Simulation summary

the study of a defect (r²SCAN+rVV10, against HSE06's band edges) gives v_Se in mercury zinc selenide (HgZn4Se5) in I-4 a defect's formation energy in mid-gap, under the growth that favours it of 1.87 eV.